Calculations on Ag at an interstitial site in sapphire (Al<sub>2</sub>O<sub>3</sub>) (charge 0, spin 1/2, about C3 symmetry, nucleus: Ag with 2 Al at 2.17 to 2.41 Å and 6 O at 2.22 to 2.27 Å, part of the defect, 2.17 Å from the atom with the most spin) with PBEsol on HSE06 geometries (remark: this charge is never the stable one) yield a local spin population from Voronoi analysis of 0.167 electrons.

Calculations on Lu on Hf's site next to Ti on Hf's site in monoclinic HfO2 (space group P21/c) (charge +2, spin 3/2, about C1 symmetry, nucleus: O with 1 Ti at 1.83 Å, 1 Lu at 2.27 Å and 1 Hf at 2.32 Å, 2.55 Å from the atom with the most spin) with HSE06 (remark: the sign means little, as η is near 1) yield a ¹⁷O quadrupole coupling constant of 1.92 MHz and a η<sub>EFG</sub> of 0.92.

With r2SCAN, we obtain for N diffusion along the coincidence interface of Rh(111) with N-terminated TiN(111) (16:13 surface unit cells, twist angle 13.9°, in-plane strain in TiN of -0.4% and -0.4%) (remark: this method missed its lab check; an idealized interface) a solute segregation energy from the preferred site in bulk rhodium (negative for binding) of -0.44 eV.

With transition-state theory on RPBE with PBEsol's prefactor, we obtain for an isolated Mn adatom at a close-packed step edge of V(110) (remark: the same calculation in r2SCAN+rVV10 missed its lab check on barriers; functionals disagree on its spin; only a scale, as the barrier is under 3 kT) an intralayer hop rate per path on the terrace, 400 °C of 1.3e+11 s⁻¹.

Calculations on the reaction AlH3(N(CH3)3)* → AlH2(N(CH3)3)* + H* on Mo(110) precovered with 3.6 N(CH3)2 per nm² (1.12 nm² cell) with rev-vdW-DF2 (remark: this method missed its lab check on clean surfaces' barriers; the layer rearranges into a higher form than its reference, and a lower one may exist) yield a transition-state energy relative to the gas-phase reactant of -2.21 eV and a transition-state destabilisation relative to the clean surface, both energies referenced to the gas (positive = less stable) of 1.25 eV.

Calculations on O substituting for Sb in AlSb (space group F-43m) (1×10²⁰ cm⁻³ defects in the +1 charge state, O displaced from the lattice site on relaxation, without phonon–carrier scattering) with r2SCAN + T-matrix and Boltzmann transport (remark: this method missed its lab check on dopants that give free carriers; the defect's scattering is probably a little low) yield a mean phonon scattering rate at 0.5 THz due solely to defect-induced IFC changes of 0.39 ns⁻¹, a mean phonon scattering rate at 1 THz due solely to defect-induced IFC changes of 14 ns⁻¹, a mean phonon scattering rate at 1.5 THz due solely to defect-induced IFC changes of 130 ns⁻¹, a mean phonon scattering rate at 2 THz due solely to defect-induced IFC changes of 94 ns⁻¹ and a mean phonon scattering rate at 3 THz due solely to defect-induced IFC changes of 120 ns⁻¹.

Calculations on single-atom P adsorbate on the Rh(100) facet with r2SCAN+rVV10//rev-vdW-DF2 (remark: the same calculation in rev-vdW-DF2 missed its lab check) yield a formation energy w.r.t. PH<sub>3</sub>(g) + H<sub>2</sub>(g) of -3.22 eV.

Calculations on the reaction AlCl3* + CuCl* → AlCl4* + Cu* on Al/Cu-terminated θ-CuAl2(101) with rev-vdW-DF2 yield a transition-state Cu–Cl bond length for the bond being broken of 2.72 angstrom, a d<sub>TS</sub>(Al-Cl), forming bond of 2.56 angstrom, a magnitude of the imaginary vibrational wavenumber at the saddle point, slab kept rigid of 30 cm^-1, a net Bader charge of the adsorbate at the transition state of -2.01 e and a zero-point energy correction to the forward activation energy of -0.01 eV.